1. RhLaAs (101) surface (I4$_1$md): DFT-PBE surface energy 1.10 J/m2
2. Ca3PH2Br (P4/mmm): DFT (r2SCAN) net magnetic moment μ 0.00 μB per atom
3. Rh$_6$LaSi$_4$ (20$\bar{2}$1) surface (P$\bar{6}$m2): learned potential, on a structure that it relaxed and DFT didn't nitrogen adatom adsorption energy E$_{ad}$ predicted by an ML potential on its own relaxed structure -0.14 eV, oxygen adatom adsorption energy E$_{ad}$ predicted by an ML potential on its own relaxed structure -0.92 eV, ΔE$_{ads}$(N*) − ΔE$_{ads}$(O*) (MLFF energies, MLFF-optimised structures) 0.78 eV
4. CuAlS2 (Cm), (010) surface: HSE06, with the vacuum from r2SCAN+rVV10 ionization energy I from DFT-HSE06 5.72 eV, E$_{vac}$ − E$_{CBM}$ (HSE06, most stable face) 3.41 eV
5. RhYSi$_3$ (110) surface (I4mm): DFT (r2SCAN) surface energy 1.35 J/m2
6. Rb2Pd(NO2)2Cl2 (Cmce): a search for surface states (r2SCAN) theoretical band gap narrowing due to unoccupied surface states 0.08 eV, theoretical extent of occupied surface states into the band gap 0.03 eV, theoretical portion of the bandgap spanned by surface states 0.11 eV
7. Cu with 0.072% Sn, 200 nm grains and Σ5(310) boundaries: PBE activation and segregation energies in a Korhonen-type stress, solute and void model log10 TTF (hours) 3.26
8. Ge knocked out of InP at +2% strain: VASP (LDA) atomic displacement threshold energy (E$_d$) 8.38 eV, activation energy for return 0.767 eV, pair relaxation volume ΔV$_{rel}$ 4.09 Å³